DFT results

formula, system, method, remark, shortest bond length Ti-Si [Å], longest bond length Ti-Si [Å], bond length Ti-N (to the adsorbate) [Å]
bare TiSi2 (001) substrate (C54 phase), "surface Ti atom (bonded to 8 Si, and to N of the adsorbate; 0.1 Å above the adsorbate-free surface's top heavy atom) beside intact adsorbed SiMe2(NMe2)2, surface coverage 0.64 nm⁻²", r2SCAN+rVV10, "the thin slab distorts; the surface is metastable, as it has a lower form", 2.57, 2.98, 2.47